{"formula": "europium platinum germanide (EuPtGe)", "sg": "P213", "xc": "r²SCAN", "net magnetization [μ_B/atom]": 2.32}
{"formula": "La3Co4Al2 intermetallic", "sg": "C2/m", "xc": "r²SCAN", "net magnetization [μ_B/atom]": 0.60}
{"formula": "vanadium iron silicide (V5FeSi2)", "sg": "P-4m2", "xc": "r²SCAN", "plasma energy [eV]": 2.49, "root-mean-square Fermi velocity [×10⁵ m/s]": 2.39, "resistivity–mean free path product (ρλ) [×10⁻¹⁶ Ω m²]": 20.5, "lowest Drude plasma frequency [eV]": 2.01, "largest principal value of ω_p [eV]": 2.70, "figure of merit ρλ along the optimal transport axis [×10⁻¹⁶ Ω m²]": 17.9}
{"formula": "cesium copper selenide (Cs2Cu5Se4)", "sg": "Cmcm", "xc": "r²SCAN", "number of 5p electrons per cesium atom in filled states": 6.0, "occupied Cs 5p band centre relative to E_F [eV]": -9.19, "number of 3d electrons per copper atom in filled states": 9.8, "occupied Cu 3d band centre relative to E_F [eV]": -2.29, "number of 4p electrons per selenium atom in filled states": 5.0, "occupied Se 4p band centre relative to E_F [eV]": -3.29}
{"formula": "magnesium nitride (Mg3N2)", "sg": "Ia-3", "xc": "r2SCAN+SOC", "spin-orbit-induced spin splitting in the valence band [meV]": 0.00, "valence-band spin-splitting coefficient α [eV Å]": 0.00, "SOC-induced conduction-band spin splitting [meV]": 0.00, "conduction-band spin-splitting constant α [eV Å]": 0.00}
{"formula": "BaCa2Al9 intermetallic", "sg": "R-3m", "xc": "r²SCAN", "avg. Bader vol. (Ba) [Å3]": 25.5, "avg. Bader vol. (Ca) [Å3]": 14.8, "avg. Bader vol. (Al) [Å3]": 22.3}
{"formula": "Ba2Pt3AgZn4 intermetallic", "sg": "P-4m2", "xc": "r²SCAN", "avg. Bader vol. (Ba) [Å3]": 24.6, "avg. Bader vol. (Pt) [Å3]": 27.1, "avg. Bader vol. (Ag) [Å3]": 21.0, "avg. Bader vol. (Zn) [Å3]": 15.0}
{"formula": "Co4Ge3La2Sb", "sg": "P4mm", "xc": "r²SCAN", "absolute local spin moment on Co including SOC [μ_B]": 1.19}
{"formula": "RbNp2Cl8", "sg": "P-1", "xc": "r2SCAN+rVV10", "μ_0M_s [T]": 0.29, "spin polarization at the Fermi level [%]": 100}
{"formula": "Y2ZrFe9 intermetallic", "sg": "R-3m", "xc": "r²SCAN", "bulk modulus [GPa]": 116}
{"formula": "CaAgSn2 intermetallic", "sg": "I4/mmm", "xc": "r²SCAN", "avg. Bader vol. (Ca) [Å3]": 13.8, "avg. Bader vol. (Ag) [Å3]": 23.3, "avg. Bader vol. (Sn) [Å3]": 29.7}
{"formula": "YAu3 intermetallic", "sg": "Fm-3m", "xc": "r²SCAN", "D(E_F) with spin-orbit interaction [per eV per atom]": 0.43}
{"formula": "potassium hafnium oxide (K4Hf5O12)", "sg": "P-3m1", "xc": "r²SCAN", "11 component of the elastic stiffness tensor in Voigt notation [GPa]": 262, "12 component of the elastic stiffness tensor in Voigt notation [GPa]": 101, "13 component of the elastic stiffness tensor in Voigt notation [GPa]": 83.4, "33 component of the elastic stiffness tensor in Voigt notation [GPa]": 263, "44 component of the elastic stiffness tensor in Voigt notation [GPa]": 46.0, "14 component of the elastic stiffness tensor in Voigt notation [GPa]": 8.6}
{"formula": "MgCo2RhC", "sg": "P4/mmm", "xc": "r²SCAN", "enthalpy of formation [eV atom⁻¹]": -0.09}
{"formula": "zinc nickel vanadium oxide (ZnNiVO4)", "sg": "Imma", "xc": "r2SCAN+U", "hole effective mass along b [m_0]": 1.7, "m_h* along a [m_0]": 2.1}
{"formula": "magnesium indium titanium oxide (MgIn2TiO6)", "sg": "R3", "xc": "r²SCAN", "E_hull [meV/atom]": 54, "cohesion energy [eV atom⁻¹]": 5.32, "density [g/cm^3]": 5.80}